First-principles data

| Formula | Space group | System | Theory | Volume [Å³/atom] |
|---|---|---|---|---|
| PtCu6 | R-3m | at 5 GPa | GFN1-xTB (tight binding) | 13.8 |